DFT results

Cu6ZnSn (Pmm2) was studied in DFT (r2SCAN), where its volume per atom equals 12.9 Å³/atom. Within DFT (r2SCAN), CoPdGe (Pnma) is found to have a calculated density of 9.86 g/cm³, a formation energy ΔE_cp relative to the most competing phases of 94 meV per atom, an energy of cohesion of 4.44 eV per atom and a density of states at the Fermi energy of 0.39 per eV per atom. Bi2O(SO2)S (Cmme) was studied in r²SCAN+rVV10, where its volume per atom equals 17.2 Å³/atom. Within DFT (r2SCAN), Ni2CoS6 (Pnnm) is found to have a formation energy from the elements of -0.41 eV per atom. Within DFT (r2SCAN), Ca6Nb5S16 (Cm) (no spin) is found to have a formation energy from the elements of -1.68 eV per atom. CuBe4O5 (Imma) was studied in r²SCAN+U, where its volume per atom equals 7.5 Å³/atom. Y2FeSn4 (Amm2) was studied in DFT (r2SCAN), where its largest atom-resolved magnetic moment equals 2.33 μB, its magnetisation μ_0M equals 0.00 T, its unsigned degree of spin polarisation at E_F equals 0.00 % and its E(lowest non-FM order) − E(FM) equals -42 meV per magnetic atom. Y4GaN5 (P2_1/c) was studied in DFT (r2SCAN), where its volume per atom equals 14.3 Å³/atom.